Calculated properties

1. ordered HfS1.25Te0.75 in Pm: LDA calculated bandgap 0.0 eV